First-principles data

1. quartz (silicon(IV) oxide) [P3221, #154], carbon at the oxygen position complexed with carbon at the silicon position, charge 0, C1 symmetry, local vibrational mode: the highest of 3, shared by the defect's C and C: RPBE at r2SCAN's lattice (remark: its lab check passed, but had no case like this) harmonic frequency 1568 cm⁻¹
2. elemental silicon, substitutional beryllium, charge -1, C3v but nearly Td symmetry, local vibrational mode: the highest of 2, mainly a stretch of Si-Be, degenerate: HSE06 at r2SCAN's lattice harmonic vibrational frequency (64-site supercell) 585 cm⁻¹